Computed values

At the HSEsol level, Al1 C1 N1 Si1(11-20) (space group P3m1) (10.8 Å film) shows an E_vac − E_VBM of 5.84 eV.
According to PBEsol, the (010) surface of Rb2SrSn2Se4 (space group C2/m) (6.3 Å film) has an E_vac − E_VBM of 4.38 eV.